Crystal  Symmetry  Theory  Compression modulus [GPa]
RhCo₅Sc₆  Cmmm, no. 65  r2SCAN  107
Ba2ZnIn3Sn4  P-4m2  r2SCAN  43
Ga₄Mg₅Ge  P4/mmm, no. 123  r2SCAN  55
NH₄Al(CO₃)(OH)₂  Pnma, no. 62  r2SCAN+rVV10  50